Computed values

Within GGA-PBE, LuTaSe4 [P-4m2] is found to have a ΔHf of -0.85 eV per atom.
La2CF [R-3m] was studied in SevenNet-l3i5 (machine-learned potential), where its ΔHf equals -1.50 eV per atom.